Computed values

Q: What does r²SCAN+rVV10 give for NbAu₂AgTe₄ in P4̄2m?
A: The crystal density is 7.53 g/cm³, the E_hull (compound itself excluded from the hull) is 19 meV atom⁻¹ and the cohesive energy E_c is 3.69 eV atom⁻¹.

Q: What does r2SCAN meta-GGA give for ScNb3Mo2N6 in P-6?
A: The net magnetization is 0.00 μB/atom.